Calculated properties

Q: What does HSE06-D3(BJ)//r2SCAN+rVV10 give for the reaction O-H* + HfCpCl3 → O-HfCl3* + CpH (HfCpCl3 = trichloro(cyclopentadienyl)hafnium) at a full inhibitor layer of acetylacetone (enol) (bound by Hacac + OH* → C5H7O2* + H2O; 3.3 per nm²) on amorphous HfO2 surface with an OH density of 6.7 nm⁻² (1.19 nm² supercell) (remark: not checked against measurements; a surface atom is drawn up, over an unknown barrier; an unconfirmed saddle; one patch of a glass that a learned potential made)?
A: The transition-state energy (relative to the separated reactants) is 1.75 eV and the shift of the transition-state energy by the inhibitor (inhibited less uninhibited surface, each at its best site) is 3.06 eV.

Q: What does r2SCAN+rVV10 give for the reaction Mn(iPr-amd)2 → Mn(iPr-amd)* + iPr-amd* (Mn(iPr-amd)2 = bis(N,N'-diisopropylacetamidinato)manganese) on bare TiN(100) slab (1.78 nm² supercell) (remark: not checked against measurements)?
A: The reaction energy (from the separated reactants to the adsorbed products) is -2.55 eV.

Task: estimate the transition-state theory on optB88-vdW//r2SCAN+rVV10 result for MoCl5 adsorbed on a full inhibitor layer of benzoic acid (bound by PhCOOH → C7H5O2* + ½ H2; 2.0 per nm²), less one molecule per cell, on bare W(110) (1.48 nm² cell, gas at 10 Pa) (remark: not checked against measurements; with estimated vibrations).
Answer: log10 of the equilibrium fractional coverage by the intact molecule, ignoring reactions (400 °C) 0.0

Task: estimate the transition-state theory on r2SCAN+rVV10 result for the reaction HfCp(NMe2)3 → Hf(NMe2)3* + C5H5* (HfCp(NMe2)3 = (cyclopentadienyl)tris(dimethylamido)hafnium) on pristine Cu(100) (1.01 nm² supercell, gas pressure 10 Pa) (remark: this method missed its lab check on sticking probabilities; a higher saddle may lie on the way; with estimated vibrations).
Answer: log10 of the reverse rate constant in s⁻¹ (250 °C) -0.8

Q: What does rev-vdW-DF2//r2SCAN+rVV10 give for the reaction MoO2Cl2 → MoO2Cl* + Cl* at a full inhibitor layer of (dimethylamino)trimethylsilane (bound by SiMe3(NMe2) → SiC3H9* + C2H6N*; 1.1 per nm²), less one molecule per cell, on Mo(110)-(2×1)-O (0.5 ML, threefold hollow sites) (1.82 nm² supercell) (remark: not checked against measurements; an unconfirmed saddle)?
A: The transition-state energy (relative to the separated reactants) is -1.87 eV, the activation barrier (from the adsorbed state) is 0.37 eV and the shift of the transition-state energy by the inhibitor (inhibited less uninhibited surface, each at its best site) is -0.17 eV.

Task: estimate the optB88-vdW//r2SCAN+rVV10 result for the reaction Ru(EtCp)2 → C14H17Ru* + H* (by C-H scission; Ru(EtCp)2 = bis(ethylcyclopentadienyl)ruthenium) at a full inhibitor layer of (dimethylamino)dimethyl(octyl)silane (bound by SiMe2(nOct)(NMe2) → SiC12H28N* + ½ H2; 1.9 per nm²), less one molecule per cell, on pristine Ru(0001) (1.57 nm² supercell) (remark: not checked against measurements; the reference layer relaxed to a lower form).
Answer: transition-state energy (relative to the separated reactants) -0.09 eV, activation barrier (from the adsorbed state) 1.19 eV, shift of the transition-state energy by the inhibitor (inhibited less uninhibited surface, each at its best site) 1.58 eV and reaction energy (from the separated reactants to the adsorbed products) -0.89 eV

Q: What does optB88-vdW//r2SCAN+rVV10 give for the reaction O-H* + Ni(dmap)2 → O-Ni(dmap)* + Hdmap (Ni(dmap)2 = bis(1-dimethylamino-2-propoxo)nickel) on amorphous SiO2 surface with an OH density of 4.1 nm⁻² (1.45 nm² supercell) (remark: not checked against measurements; one patch of a glass that a learned potential made; the slab has a lower form)?
A: The reaction energy (from the separated reactants to the adsorbed products) is -1.44 eV, the reaction energy (from the separated reactants to the separated products) is -0.13 eV and the desorption energy of the gaseous product is 1.31 eV.

Q: What does transition-state theory on optB88-vdW//r2SCAN+rVV10 give for (benzene)(1,3-cyclohexadiene)ruthenium adsorbed on hydroxylated m-ZrO2(-111) with 4.5 bridging OH/nm² (1.33 nm² supercell) (remark: not checked against measurements)?
A: The Arrhenius activation energy of molecular desorption (250 °C) is 0.91 eV, the log10 of the rate constant of molecular desorption in s⁻¹ (150 °C) is 7.3, the log10 of the rate constant of molecular desorption in s⁻¹ (250 °C) is 9.4, the log10 of the rate constant of molecular desorption in s⁻¹ (350 °C) is 10.8 and the log10 of the rate constant of molecular desorption in s⁻¹ (450 °C) is 11.7.

Task: estimate the rev-vdW-DF2//r2SCAN+rVV10 result for the reaction Si-H* + Mo(PhEt)2 → Si-Mo(PhEt)(PhEt·H)* (Mo(PhEt)2 = bis(ethylbenzene)molybdenum) on H-terminated 4H-SiC(0001) (one H per surface Si atom) (0.98 nm² supercell) (remark: r2SCAN+rVV10 missed its lab check on barriers; a higher saddle may lie on the way; a lower path may exist; crowded by its periodic images; on the hexagonally stacked one of this polytype's two terraces; other bonds change too).
Answer: activation barrier (from the adsorbed state) 3.12 eV